First-principles data

Formula	Case	Functional	Remark	Isotropic part of the ⁴⁷Ti hyperfine tensor [MHz]	⁴⁷Ti anisotropic hyperfine coupling b (A∥ = a + 2b) [MHz]
monoclinic ZrO2	Si replacing Zr paired with Ti replacing Zr, charge +1, spin 1/2, about C1 symmetry, nucleus: Ti with 6 O at 1.81 to 2.29 Å, part of the defect, 4.85 Å from the atom with the most spin	DD-PBE0 on HSE06 geometries	transition-metal guests' couplings missed their lab check; a lower, rearranged state exists	0.09	-0.07
rutile (TiO2)	Cr replacing Ti, charge 0, spin 1, about C2 symmetry, nucleus: Ti with 6 O at 1.85 to 2.09 Å, 3.55 Å from the atom with the most spin, mean of 2 alike	HSE06	hardly checked against measurements for such a metal	-0.90	-0.24